At the WC level, a sheet of CrSiTeS2 (remark: not the ground state; doubtful: it includes the strain energy of another functional's geometry) shows an energy of mixing from CrSiTe3 and CrSiS3 as such sheets of 21.27 meV/atom.